First-principles data

r²SCAN + T-matrix and Boltzmann transport run on cubic boron nitride, boron-site iron (Fe_{B}), charge -1, 4 unpaired electrons, no free-carrier scattering, 1e20 defects/cm³, 300 K, relaxation-time approximation (remark: this method missed its lab check on dopants that give free carriers; the defect's scattering is probably a little low; leaves out scattering by the defect's spin or reorientation) finished: phonon frequency (below which 50% of the heat is carried) = 11 THz, phonon mean free path (below which 50% of the heat is carried) = 92 nm